Simulation summary

Crystal  Symmetry  Case  Method  Remark  Result
clean Cu(111)  -  reaction HfCp(NMe2)3 → C11H22HfN3* + H* (by C-H scission; HfCp(NMe2)3 = (cyclopentadienyl)tris(dimethylamido)hafnium) at a full inhibitor layer of diethyl sulfide (bound by Et2S → C4H9S* + ½ H2; 2.7 per nm²), lateral cell area: 1.48 nm²  rev-vdW-DF2//r2SCAN+rVV10  not checked against measurements; a product has no bond to the surface, and might desorb  ΔE, separated reactants → adsorbed products 0.62 eV
otherwise H-passivated (110) surface of Si  -  band of the Ge-Cl stretch of Cl bonded to Ge (mixed with the motion of the slab's own bonds; one mode per cell) at the reacting site after the step SiH2Cl2(g) → SiH2Cl* + Cl* (at two bonded surface atoms (bare Ge and bare Ge)), lateral cell size 1.3 nm²  GGA-PBEsol  not checked against measurements; the product may have lower forms; less sure, as it couples to atoms that were held  IR band intensity per simulation cell (electric field along the surface normal) 2.0 km/mol
Si0.5Ge0.5(100)-(2×1), with one H on each dimer atom  -  etch step H2O2(g) → H2O (near the surface, with no covalent bond to it) + O (on its neighbour Si and the site's own Ge), with the surface's Si-Ge (the named bond) parted (the first reaction of H2O2 near the Ge-Si dimer bond of (*Ge)2(*SiH)GeH), 1.22 nm² cell  transition-state theory on HSE06-D3(BJ)//r2SCAN+rVV10  r2SCAN+rVV10 missed its lab check on barriers; another bond may react more easily; one random arrangement of the alloy  log10 of the rate in s⁻¹ at which a free site reacts over the barrier with the gas at 1 Torr, 25 °C -12.5; log10 of the rate in s⁻¹ at which a free site reacts over the barrier with the gas at 1 Torr, 250 °C -6.1; log10 of the rate in s⁻¹ at which a free site reacts over the barrier with the gas at 1 Torr, 600 °C -2.4; log10 of the rate constant (s⁻¹) from the adsorbed state at 25 °C -5.7; log10 of the rate constant (s⁻¹) from the adsorbed state at 250 °C 1.8
bare amorphous Al2O3  -  top Al atom (originally bonded to 3 O) carrying 3 Me2amd (the surface has 3 H on its O atoms; Me2amd = N,N'-dimethylacetamidinate), 1.11 nm² cell  r2SCAN+rVV10  a state may be metastable; crowded by its periodic images; one patch of a glass that a learned potential made  q_Bader(Al) 2.56 e; overall QTAIM (Bader) charge of the ligands -2.53 e; outward displacement Δz of the aluminum atom 1.96 angstrom; shortest aluminum–surface bond length 1.92 angstrom; number of surface bonds retained by the Al atom 1
amorphous In-Zn oxide (In:Zn = 1:1)  -  O atom (bonded to 4 Zn; 3.68 Å from the defect) at interstitial H (charge +1; as a hydroxyl; nearest metals Zn at 2.5 Å, Zn at 2.6 Å, Zn at 2.6 Å, Zn at 2.7 Å and Zn at 2.7 Å)  HSE06 on r2SCAN geometries  such values missed their lab check; a learned potential made the glass; the structure isn't a minimum in HSE06; includes a lasting rearrangement of the glass  NQCC C_Q for ¹⁷O -1.20 MHz
SiH3CH3* → CH3* + SiH3* on Si-terminated C54-TiSi2(111)  -  -  r2SCAN+rVV10//rev-vdW-DF2  not checked against measurements  ΔE_rxn (species adsorbed separately) 0.03 eV
isolated neutral Be–Ba diatomic system  -  lowest-energy electronic solution found, classical scattering integral over the repulsive part of the pair potential, energy as E_CM  scalar-relativistic r2SCAN  not checked against measurements  cross section for momentum transfer at an energy of 100 eV 2.87 Å²; cross section for momentum transfer at an energy of 300 eV 1.48 Å²; cross section for momentum transfer at an energy of 1000 eV 0.644 Å²; cross section for momentum transfer at an energy of 3000 eV 0.262 Å²
alpha-quartz SiO2  P3221  interstitial H next to interstitial O, charge 0, C1 symmetry, local vibrational mode: the highest of 2, mainly a stretch of O-H  HSE06 at r2SCAN's lattice  -  harmonic frequency 3575 cm-1
wurtzite AlN  P63mc  Zn migration by the vacancy mechanism, path: the lowest for long-range travel within one plane, on Al's site, paired with a vacancy of Al, charge -4  GGA-PBEsol  the pair may not be bound; a rival form or path lies close; not checked against measurements  ΔP_min, lowest principal value of the transition-state elastic dipole tensor less the orientational average of the ground-state one (P > 0 for expansion) -11.3 eV; ΔP_2 (ΔP_1 ≤ ΔP_2 ≤ ΔP_3), principal values of the saddle-point elastic dipole minus the orientation-averaged ground-state dipole, positive = expansive 0.2 eV; max. principal value of the migration dipole tensor, transition state minus orientational average of the ground state (> 0 for expansion) 4.1 eV
alpha-Ti  P63/mmc, No. 194  V_Ti-mediated Ru_Ti diffusion, path: the lowest for long-range travel  RPBE  a rival form or path lies close; the same calculation in PBEsol missed its lab check  ΔP_min, lowest principal value of the transition-state elastic dipole tensor less the orientational average of the ground-state one (P > 0 for expansion) -4.0 eV; ΔP_2 (ΔP_1 ≤ ΔP_2 ≤ ΔP_3), principal values of the saddle-point elastic dipole minus the orientation-averaged ground-state dipole, positive = expansive 0.7 eV; max. principal value of the migration dipole tensor, transition state minus orientational average of the ground state (> 0 for expansion) 3.3 eV
gas-phase dissociation ReO3(OMe)⁻ → ReO2(OMe) + O⁻  -  -  ωB97M-V//ωB97X-D3(BJ)  not checked against measurements  0 K dissociation energy 5.71 eV
2H-MoS2 (P63/mmc) substitutionally doped with niobium to 3.7×10²⁰ cm⁻³ (2% of the molybdenum sites)  -  layered bulk crystal, periodic neutral dopants, pristine r2SCAN+rVV10 cell, no SOC  TASK on r2SCAN+rVV10 geometries  the same calculation in HSE06 missed its lab check  rigid-band m*_opt of the dopant-free host at matched hole concentration 0.752 m_0; unscreened intraband plasma energy ħω_p of the dopant-free host with the Fermi level rigidly shifted to the same hole density 0.823 eV